Calculated properties

crystal & symmetry & system & theory & remark & result \\
\hline
isolated Cr⁰–Re⁰ atom pair & - & for the lowest-energy unrestricted determinant found & scalar-relativistic r2SCAN & spin-contaminated, so the true ground state's may differ & net number of unpaired electrons at 1.8 Å 1; net number of unpaired electrons at 2 Å 1 \\
cubic calcium fluoride & - & point defect Ru_i & DD-RSH-CAM & a lower state may be missing; a further charge may be stable; this method missed its lab check & minimum stable charge state -4 e \\
C₃-back-bonded Si dangling bond near the polar-face interfaces of nitrided SiO2 with 4H-SiC & - & 0.7 Å into the 4H-SiC from interface 1, the Si face, (0001), of 4H-SiC against nitrided SiO2, total charge +1, reaction: Si-H → bare Si + H in a nearby bond & HISS & one path at one site in one model; the same calculation in HSE06 missed its lab check & reverse reaction barrier 0.06 eV \\
3C-SiC & F-43m & Co on Si's site & HSE06 & less sure for a partly filled d or f shell; this method missed its lab check & charge-state transition level (+1/0) referenced to the VBM 1.00 eV; charge-state transition level (+1/0) under the CBM 1.23 eV; charge-state transition level (0/-1) referenced to the VBM 1.28 eV; charge-state transition level (0/-1) under the CBM 0.94 eV \\
Al(CH3CH(CH3)O)(CH3)/γ-TiAl(110) (Al termination) & - & - & rev-vdW-DF2 & - & closest Al(ads)–Ti(surf) contact 2.71 Å; minimum Al-Al bond length between adsorbate and surface 2.77 Å; closest O(ads)–Al(surf) contact 1.87 Å; internal Al-C bond length of the adsorbate 1.98 Å; d(C–C) in the adsorbate 1.52 Å; internal Al-O bond length of the adsorbate 1.88 Å \\
substitutional N on the O site in amorphous In-Zn-O (In:Zn = 1:5) & - & charge -1, as a nitride ion, with N bonded to Zn at 1.90 Å, Zn at 1.90 Å, Zn at 1.91 Å, Zn at 1.93 Å & r²SCAN & a learned potential made the glass & maximum harmonic wavenumber ν̃_max of the defect atoms, host held fixed 617 1/cm; Bader effective charge of that N -1.49 e \\
aqueous cleavage of the Ge-O bond of GeH3-OH by H2O2 (keeping its O-O bond) & - & extra explicit waters: 3, etchant: 1 M, mechanism: associative & LC-ωPBE-D3(BJ)/SMD//B3LYP-D4 & this method missed its lab check; the change with temperature is unreliable & common logarithm of the transition-state theory (TST) rate per bond per second in 1 molar etchant at 80 °C -1.9 \\
the gas-phase oxidative addition RhCl(CO)2 + H2 → RhH2Cl(CO)2 & - & - & transition-state theory with Eckart tunneling on ωB97M-V//ωB97X-D3(BJ) & this method missed its lab check on rates; overstated, as the saddle lies below the reactants; may be far slower at low pressure & log10 k at 100 °C (high-pressure limit, k in cm³ molecule⁻¹ s⁻¹) -8.8; log10 k at 200 °C (high-pressure limit, k in cm³ molecule⁻¹ s⁻¹) -9.0; log10 k at 300 °C (high-pressure limit, k in cm³ molecule⁻¹ s⁻¹) -9.3; log10 k at 400 °C (high-pressure limit, k in cm³ molecule⁻¹ s⁻¹) -9.6 \\
the gas-phase reaction MoH2Cp2 + HOSiH2OSiH2OH → MoH(OSiH2OSiH2OH)Cp2 + H2 & - & second reactant: a molecular model of a pair of neighbouring silanols; surface modeled: silica & transition-state theory with Eckart tunneling on PW6B95-D3(BJ)//ωB97X-D3(BJ) & not checked against measurements; a proton relay through the neighboring OH wasn't searched, and can be far lower & log10 k at 100 °C (high-pressure limit, k in cm³ molecule⁻¹ s⁻¹) -35.7; log10 k at 200 °C (high-pressure limit, k in cm³ molecule⁻¹ s⁻¹) -31.5; log10 k at 300 °C (high-pressure limit, k in cm³ molecule⁻¹ s⁻¹) -28.8; log10 k at 400 °C (high-pressure limit, k in cm³ molecule⁻¹ s⁻¹) -26.8 \\
β-Si3N4 (0001) surface with NH2 and NH densities of 6.0 and 6.0 nm⁻², respectively & - & reaction N-H* + HfBr4 → N-HfBr3* + HBr (first ligand exchange), periodic surface cell, 1.50 nm² & HSE06-D3(BJ)//r2SCAN+rVV10 & not checked against measurements & reaction energy from separated reactants to separated products -0.33 eV; reaction energy from separated reactants to separated products, best site found -1.19 eV; ΔE_rxn from the separated reactants to the adsorbed products, prior to desorption -1.13 eV; energy needed to release the adsorbed product into the gas phase 0.79 eV \\
pristine W(110) & - & reaction SiH2(NEt2)2 → SiH2(NEt2)* + NEt2* (SiH2(NEt2)2 = bis(diethylamino)silane) at a full inhibitor layer of (dimethylamino)trimethylsilane (bound by SiMe3(NMe2) → SiC5H14N* + ½ H2; 2.0 per nm²), 1.48 nm² slab cell, gas phase at 10 Pa & transition-state theory on rev-vdW-DF2//r2SCAN+rVV10 & not checked against measurements; from a constrained structure, not a true saddle; other bonds change too; the inhibitors move aside, over an unknown barrier; the top may be a constrained point on the way into the layer; with estimated vibrations & log10 of net reaction events per site per second at 150 °C, disregarding competing reactions -5.2; log10 of net reaction events per site per second at 250 °C, disregarding competing reactions -4.8; log10 of net reaction events per site per second at 350 °C, disregarding competing reactions -5.6 \\
zinc blende Ge0.5Si0.5 & - & point defect C_Si, BTE-RTA at 300 K, ordered configuration, neutral defect density 1 × 10^20 cm^-3 & HSE06 (partly with r2SCAN force constants) + T-matrix and Boltzmann transport & the same calculation in r2SCAN missed its lab check; the real, disordered material conducts heat much less well & frequency below which phonons contribute 50% of κ_L 1.8 THz; phonon MFP at 50% thermal conductivity accumulation 1100 nm \\